We ran PBEsol on PtPdGeSi [Pm, No. 6] (pressurized to 7.5 GPa) and found that its density of states within about 0.2 eV of the Fermi energy is 0.263 states/eV per atom.

When SrZrSe3 [P6_3/mmc, No. 194] (pressurized to 2 GPa) is calculated with PBEsol (remark: doubtful), the density of states within about 0.2 eV of the Fermi energy is 0.296 states/eV per atom.